With r²SCAN, we obtain for MgTiZn₂ in P4/mmm a density of states at the Fermi level of 0.34 per eV per atom.